| Formula | Case | Functional | Remark | Core-level P 2p3/2 binding-energy shift (relative to P bonded to 3 O and C in gaseous BuPO3H2) [eV] |
|---|---|---|---|---|
| Si(100)-(2×1), with one Cl on each dimer atom | P atom (in C4H11O3P; bonded to 3 O and C) of reacted BuPO3H2 (bonded to the surface, from which Cl came loose), coverage 0.42 per nm² | HSE06 ΔSCF on r²SCAN+rVV10 geometries | not checked against measurements; other products may be lower | 0.94 |